Computed values

Compound & Space group & Case & Functional & Result \\
\hline
Mg2Ga2Se5 & #164 & - & r2SCAN+rVV10 & magnetic moment 0.00 μB/atom \\
Ag3NiF6 & #14 & (10-2) facet & r²SCAN & γ_surf 0.50 J/m^2 \\